When a (11-20)-oriented slab of Ga3AlPSb3 (about 8 Å thick (on the ordered crystal's own axes)) is calculated with GGA-PBEsol, the VBM depth below vacuum is 4.91 eV.
When Zn incorporated on the Al sublattice (ZnAl) (4-fold site) in La2Pt4Al3Sn (space group P-4m2) (6.67% Zn) is calculated with GGA-PBEsol, the electronic DOS in a window of about ±0.4 eV centered on the Fermi energy is 0.604 states/eV per atom.
We ran r²SCAN on BaSr2Mg3O6 (space group C2) and found that its m_e* is 0.42 m0.
When Mn incorporated on the Si sublattice (MnSi) in CdSiP2 (cadmium silicon phosphide) (space group I-42d) (1 in 10) is calculated with r²SCAN+rVV10 (remark: doubtful), the substitution energy E_sub is 1.09 eV.
When the (010) surface plane of SrMg5In2 (space group Immm) (4.3 Å film) is calculated with GGA-PBEsol, the vacuum work function is 3.37 eV.
We ran r²SCAN+D3(BJ) on 4Hb-TaSe2 (space group P63/mmc) and found that its electronic DOS in a window of about ±0.4 eV centered on the Fermi energy is 0.526 states/eV per atom.
When a 2D sheet of Hf2SSe3 (space group P2_1/m) (2 layers) is calculated with HSE06+D3(BJ), the electron affinity (EA) is 4.85 eV.
When the (111) surface plane of TaH2 (tantalum dihydride) (space group Fm-3m) (10.4 Å film) is calculated with HSE, the vacuum work function is 4.07 eV.